Simulation summary

- TaFe<sub>2</sub>B<sub>4</sub> (#71): r2SCAN meta-GGA DOS within ~0.2 eV of E<sub>F</sub> 0.366 states/eV per atom, near-E<sub>F</sub> spin polarization -49.02 %, largest single-site spin moment (m<sub>max</sub>) 1.340 Bohr magnetons
- anti-rutile Ti<sub>2</sub>N: OFR2 DOS within ~0.2 eV of E<sub>F</sub> 0.471 states/eV per atom
- Co<sub>4</sub>Ga (#87): DFT (PBEsol) DOS within ~0.2 eV of E<sub>F</sub> 1.345 states/eV per atom, near-E<sub>F</sub> spin polarization -65.18 %, largest single-site spin moment (m<sub>max</sub>) 1.322 Bohr magnetons, magnetocrystalline anisotropy energy (positive for an easy axis) 0.101 meV per atom, MAE density (easy axis if positive) 1.498 MJ/m³, orbital magnetic moment μ<sub>L</sub> of the most magnetic species 0.067 Bohr magnetons
- Ba<sub>2</sub>FePbO<sub>6</sub> (#225): HSE06 hybrid DFT (remark: not the ground state) DOS within ~0.2 eV of E<sub>F</sub> 0.090 states/eV per atom, near-E<sub>F</sub> spin polarization 95.20 %, largest single-site spin moment (m<sub>max</sub>) 3.509 Bohr magnetons
- HfZrPt<sub>2</sub>Pd<sub>4</sub> (#123), (110) biaxial strain, ε = -1.6%: vdW-DF3-opt2 (remark: doubtful: the average over energy may be far from the value at the Fermi level itself, and can even change the other way) DOS within ~0.2 eV of E<sub>F</sub> 0.280 states/eV per atom
- TiBrI<sub>2</sub> (#40), +1% uniaxial deformation along [010]: DFT-LDA (remark: doubtful: the k-mesh, or the interpolation on it, may be too coarse) DOS within ~0.2 eV of E<sub>F</sub> 1.155 states/eV per atom, near-E<sub>F</sub> spin polarization 83.29 %, largest single-site spin moment (m<sub>max</sub>) 0.528 Bohr magnetons
- MnFe<sub>5</sub>Pt<sub>2</sub> (#139), at the lattice parameters of MnFe<sub>5</sub>Co<sub>2</sub>: optPBE-vdW DOS within ~0.2 eV of E<sub>F</sub> 1.375 states/eV per atom, near-E<sub>F</sub> spin polarization -15.65 %, largest single-site spin moment (m<sub>max</sub>) 2.254 Bohr magnetons
- FePt6Pd (Pmm2), on the lattice of FeCo6Pd: optB88-vdW DOS within ~0.2 eV of E<sub>F</sub> 1.121 states/eV per atom, near-E<sub>F</sub> spin polarization -1.77 %, largest single-site spin moment (m<sub>max</sub>) 2.502 Bohr magnetons
- HfZrTaS<sub>6</sub> (#156), P = 2 GPa: HSE06+D3(BJ) DOS within ~0.2 eV of E<sub>F</sub> 0.203 states/eV per atom
- Ga<sub>3</sub>NBi<sub>2</sub> (#123): N12 DOS within ~0.2 eV of E<sub>F</sub> 0.440 states/eV per atom
- Ru3Ni (Pmm2), +1.5% biaxial strain in the (001) plane, other dimensions held: rev-vdW-DF2 DOS within ~0.2 eV of E<sub>F</sub> 1.077 states/eV per atom, average v<sub>F</sub> 3.425 10⁵ m/s, strain energy E<sub>s</sub> 12.49 meV per atom, average in-plane normal stress (+ tensile, − compressive) 9.829 GPa
- TiPd<sub>2</sub> (#139), +1.5% uniaxial deformation along [100]: WC DOS within ~0.2 eV of E<sub>F</sub> 0.664 states/eV per atom, average v<sub>F</sub> 3.362 10⁵ m/s
- Y<sub>2</sub>Sn<sub>3</sub> (#63): r²SCAN+SOC DOS within ~0.2 eV of E<sub>F</sub> 0.495 states/eV per atom
- V<sub>5</sub>CoSi<sub>2</sub> (#115): M06-SX DOS within ~0.2 eV of E<sub>F</sub> 0.374 states/eV per atom
- Ti<sub>2</sub>AlC MAX phase (#194), -1% uniaxial deformation along [0001]: DFT-LDA DOS within ~0.2 eV of E<sub>F</sub> 0.338 states/eV per atom
- Sr<sub>3</sub>Al<sub>2</sub>Sn<sub>4</sub> (#12): DFT (PBEsol) DOS within ~0.2 eV of E<sub>F</sub> 0.163 states/eV per atom, arithmetic mean of the Voigt and Reuss shear moduli 22.20 GPa, E<sub>VRH</sub> 56.48 GPa, VRH Poisson's ratio 0.272, isotropic aggregate V<sub>P</sub> 3.727 km s⁻¹, shear sound speed (polycrystalline) 2.086 km s⁻¹
- V2CrFe (Fm-3m), +1.5% shear strain between [110] and [001]: r²SCAN+rVV10 DOS within ~0.2 eV of E<sub>F</sub> 0.337 states/eV per atom, average v<sub>F</sub> 3.410 10⁵ m/s
- MnNiSeS (#25), +1% uniaxial deformation along [010]: r²SCAN-L DOS within ~0.2 eV of E<sub>F</sub> 0.552 states/eV per atom, average v<sub>F</sub> 3.005 10⁵ m/s
- CaMgCoGa<sub>2</sub> (#123): DFT-LDA DOS within ~0.2 eV of E<sub>F</sub> 0.757 states/eV per atom
- MnP-type MoAs (#62): HSEsol DOS within ~0.2 eV of E<sub>F</sub> 0.335 states/eV per atom
- Gd<sub>2</sub>C (#166): PBEsol+U DOS within ~0.2 eV of E<sub>F</sub> 0.605 states/eV per atom, average v<sub>F</sub> 3.042 10⁵ m/s, near-E<sub>F</sub> spin polarization -0.38 %, largest single-site spin moment (m<sub>max</sub>) 7.063 Bohr magnetons
- ZrRhAl<sub>5</sub> (#123), biaxially strained by -2.4% in the (100) plane, cell otherwise fixed: vdW-DF3-opt2 DOS within ~0.2 eV of E<sub>F</sub> 0.320 states/eV per atom, strain energy E<sub>s</sub> 19.31 meV per atom, average in-plane normal stress (+ tensile, − compressive) -7.968 GPa
- ReB<sub>3</sub> (#166), (0001) biaxial strain, ε = +1.5%: SCAN+rVV10 DOS within ~0.2 eV of E<sub>F</sub> 0.322 states/eV per atom, strain energy E<sub>s</sub> 6.162 meV per atom, average in-plane normal stress (+ tensile, − compressive) 7.322 GPa
- Pb2NbO4 (I4/mmm): DFT (PBEsol) DOS within ~0.2 eV of E<sub>F</sub> 0.375 states/eV per atom